Simulation summary

A surface Hf atom (bonded to 6 O, and to O of the adsorbate; 2.0 Å below the adsorbate-free surface's top heavy atom) beside reacted acetylacetone (enol) (split into C5H7O2 (on Hf) and H (on O)) on bare non-crystalline HfO2 (θ = 0.84 nm⁻²) was studied in HSE06 ΔSCF on r2SCAN+rVV10 geometries (remark: its lab check passed, but had no case like this; one small patch, and a learned potential made the glass; other products may be lower; less sure for a transition metal in a compound), where its E_B(Hf 4f7/2) − E_B(substrate Hf 4f7/2) equals 0.16 eV.